{"formula": "B substituting for Si at the coincidence interface of B20 CoSi(001) with Ta-terminated WC-type TaN(0001)", "case": "substituting on the most open Si site, one solute atom per 1.54 nm², matched at 8:21 surface cells, rotated by 0°, TaN strained by -0.5% and -1.5%", "xc": "DFT-r2SCAN", "remark": "not checked against measurements; an idealized interface, with no sites tried inside the TaN; the host has moments that may be an artifact; the interface was relaxed in a higher electronic state", "impurity segregation energy with respect to a substitutional lattice site in bulk CoSi (negative if bound) [eV]": -0.25}
{"formula": "Si on the Co site at the coincidence interface between B20 CoSi(001) and N-terminated TiN(111)", "case": "TiN strained 1.5% and -2.4% to fit a 6:15 surface-cell match at 0°, antisite density one per 1.15 nm²", "xc": "DFT-r2SCAN", "remark": "not checked against measurements; an idealized interface, with no sites tried inside the TiN; may not be fully relaxed; the host has moments that may be an artifact; the interface was relaxed in a higher electronic state", "min E_seg vs. substitutional solute in bulk CoSi (E_seg < 0: segregation favored) [eV]": -3.05}
{"formula": "Cl substituting for Si at the coincidence interface of B20 CoSi(001) with bcc Ta(110)", "case": "Si-site substitution 0.7 Å from the interfacial plane, one impurity atom per 1.15 nm², supercell of 6:15 surface unit cells, 1° in-plane rotation, 2.7% and -3.2% strain applied to Ta", "xc": "DFT-r2SCAN", "remark": "not checked against measurements; an idealized interface, with no sites tried inside the Ta; the host has moments that may be an artifact; the interface was relaxed in a higher electronic state", "impurity segregation energy with respect to a substitutional lattice site in bulk CoSi (negative if bound) [eV]": -2.38}
{"formula": "S substituting for Co at the coincidence interface between O-terminated α-quartz SiO2(0001) and B20 CoSi(001)", "case": "1 solute per 1.54 nm², 8:7 surface unit cell match, twist angle 0°, SiO2 strain 2.9% and 1.8%", "xc": "RPBE", "remark": "not checked against measurements; an idealized interface, with no sites tried inside the SiO2; the partner has distorted; the host has moments that may be an artifact; the interface was relaxed in a higher electronic state; the solute relaxes over 1 Å off that site", "min E_seg vs. substitutional solute in bulk CoSi (E_seg < 0: segregation favored) [eV]": -5.26}